Simulation summary

r²SCAN predicts that triclinic CuHfZr₃Ta₃O₁₆ (space group P1) has a modulus of elasticity in shear of 83.1 GPa and a Young's modulus of elasticity of 218 GPa.
r²SCAN predicts that KCu2Te2 (space group I4/mmm) has a modulus of elasticity in shear of 14 GPa and a Young's modulus of elasticity of 35 GPa.
r²SCAN predicts that monoclinic K₂SnSi₃O₉·H₂O (space group P2₁/c) has a modulus of elasticity in shear of 40 GPa and a Young's modulus of elasticity of 94 GPa.
r²SCAN gives monoclinic Dy₄VMn₃B₁₆ (space group Pm) a modulus of elasticity in shear of 204 GPa and a Young's modulus of elasticity of 456 GPa.
r²SCAN+U predicts that monoclinic KFePtO₄ (space group P2/m) has a modulus of elasticity in shear of 41 GPa and a Young's modulus of elasticity of 105 GPa.
r²SCAN+rVV10 gives monoclinic AuGeSiP₃ (space group Cc) a modulus of elasticity in shear of 49 GPa and a Young's modulus of elasticity of 126 GPa.
r²SCAN predicts that tetragonal LiAl₇ (space group P4/mmm) has a modulus of elasticity in shear of 43 GPa and a Young's modulus of elasticity of 109 GPa.
r²SCAN gives Li3Zr8N12 (space group Cmmm) a modulus of elasticity in shear of 106 GPa and a Young's modulus of elasticity of 267 GPa.
r²SCAN+U predicts that tetragonal NbVO₄ (space group I4₁md) has a modulus of elasticity in shear of 98 GPa and a Young's modulus of elasticity of 257 GPa.
r²SCAN+rVV10 gives hexagonal KAgTe (space group P6₃/mmc) a modulus of elasticity in shear of 17 GPa and a Young's modulus of elasticity of 44 GPa.
r²SCAN+rVV10 predicts that monoclinic Co₃Se₄ has a modulus of elasticity in shear of 53 GPa and a Young's modulus of elasticity of 132 GPa.
r²SCAN+rVV10 predicts that trigonal Ge₂SbAsSe₂ (space group P3m1) has a modulus of elasticity in shear of 24 GPa and a Young's modulus of elasticity of 60 GPa.
r²SCAN+rVV10 predicts that orthorhombic Sr₂HgAs₂ (space group Cmc2₁) has a modulus of elasticity in shear of 26 GPa and a Young's modulus of elasticity of 65 GPa.
r²SCAN predicts that orthorhombic AlGe₂ (space group Pmma) has a modulus of elasticity in shear of 43 GPa and a Young's modulus of elasticity of 107 GPa.
r²SCAN gives rhombohedral Ti₆HgB₈C (space group R3m) a modulus of elasticity in shear of 152 GPa and a Young's modulus of elasticity of 370 GPa.
r²SCAN predicts that Cu(BF4)F (space group P21/c) has a modulus of elasticity in shear of 13 GPa and a Young's modulus of elasticity of 31 GPa.
r²SCAN+U gives Bi3Ni2MnO3(PO4)3 (space group P-1) a modulus of elasticity in shear of 42 GPa and a Young's modulus of elasticity of 107 GPa.
r²SCAN gives orthorhombic Mg₂InSbSe₂ (space group Imm2) a modulus of elasticity in shear of 18 GPa and a Young's modulus of elasticity of 48 GPa.
r²SCAN gives monoclinic ErLuO₂(O₂) (space group Cm) a modulus of elasticity in shear of 73 GPa and a Young's modulus of elasticity of 193 GPa.
PBEsol predicts that tetragonal HgTaO₃ (space group P4₁2₁2) has a modulus of elasticity in shear of 60 GPa and a Young's modulus of elasticity of 153 GPa.
r²SCAN gives hexagonal PaOs₂ (space group P6₃/mmc) a modulus of elasticity in shear of 38 GPa and a Young's modulus of elasticity of 109 GPa.
r²SCAN predicts that trigonal La₆Al₁₆Sn₁₆Sb₂₁ (space group P3̄m1) has a modulus of elasticity in shear of 28 GPa and a Young's modulus of elasticity of 71 GPa.
r²SCAN gives tetragonal ZrTiN₂ (space group I4₁/amd) a modulus of elasticity in shear of 169 GPa and a Young's modulus of elasticity of 420 GPa.
r²SCAN+rVV10 predicts that hexagonal WSeS (space group P6̄m2) has a modulus of elasticity in shear of 41 GPa and a Young's modulus of elasticity of 99 GPa.